PET-OMat-S (machine-learned potential) predicts that monoclinic CoNiAl₂(100) (No. 4) (9.1 Å thin film) has a surface energy of 1.82 J/m².
MACE-MPA-0 (machine-learned potential) gives orthorhombic VCrAs₂(010) (No. 26) (18.5 Å thin film) a surface energy of 1.67 J/m².
PBE predicts that orthorhombic ZrSi₂(001) (No. 63) (9.2 Å thin film) has a surface energy of 1.51 J/m².
LAK predicts that monoclinic AgP₂(001) (No. 14) (14.2 Å thin film) (remark: doubtful: it includes the strain energy of another functional's geometry) has a surface energy of 1.11 J/m².
PBE predicts that tetragonal ZrTiO₄(100) (No. 119) (5.8 Å thin film) (remark: doubtful: it includes the strain energy of another functional's geometry) has a surface energy of 0.67 J/m².
PBE predicts that monoclinic LiPS₃(110) (No. 12) (5.6 Å thin film) has a surface energy of 0.05 J/m².
PBE+D4 gives beta-GaAlO₃(001) (5.6 Å thin film) (remark: doubtful: it includes the strain energy of another functional's geometry) a surface energy of 2.20 J/m².
PET-OMat-S (machine-learned potential) gives orthorhombic NiCu₂(010) (No. 71) (9.0 Å thin film) a surface energy of 1.91 J/m².
revPBE gives monoclinic YSc₄N₅(100) (No. 12) (9.4 Å thin film) (remark: doubtful: it includes the strain energy of another functional's geometry) a surface energy of 2.77 J/m².
PBE gives the (110) surface of zinc-blende AlAs (F-43m) (8.1 Å film) a surface energy of 0.70 J/m².
LDA predicts that rhombohedral ZrRuN₂(112̄0) (No. 166) (9.9 Å thin film) (remark: doubtful: it includes the strain energy of another functional's geometry) has a surface energy of 3.28 J/m².
PBE predicts that the (11-20) surface of L11 NiCu (R-3m) (5.0 Å film) has a surface energy of 1.98 J/m².